At the r²SCAN on HSE06 geometries level, a complex of an As-on-Si substitution and a vanadium-on-Si substitution in 4H-SiC (space group P63mc) (4H polytype, charge 0, spin 1, on the hexagonal site of Si and the quasi-cubic site of Si, about Cs symmetry, nucleus: Si with 4 C at 1.85 to 1.90 Å, 3.02 Å from the atom with the most spin, mean of 2 alike) shows a net spin on the atom (in its Voronoi cell) of 0.011 electrons.
According to PBEsol on HSE06 geometries, a complex of a Nb-on-Hf substitution and a Sr-on-Hf substitution (Nb_Hf–Sr_Hf) in monoclinic HfO2 (charge -2, spin 1/2, about C1 symmetry, nucleus: Nb with 7 O at 1.93 to 2.32 Å, part of the defect and with the most spin) has a net spin on the atom (in its Voronoi cell) of 0.659 electrons.
According to hybrid DFT (HSE06), a complex of Bi on a lattice site and a native Si interstitial (Bi_Si–Si_i) in Si (charge 0, spin 1/2, about Cs symmetry, nucleus: Si with 3 Si at 2.29 to 2.34 Å and 1 Bi at 2.53 Å, part of the defect, 2.53 Å from the atom with the most spin) has a net spin on the atom (in its Voronoi cell) of 0.006 electrons, a net s spin on the atom (in its PAW sphere) of -0.001 electrons, a net p spin on the atom (in its PAW sphere) of -0.002 electrons and a net d spin on the atom (in its PAW sphere) of 0.002 electrons.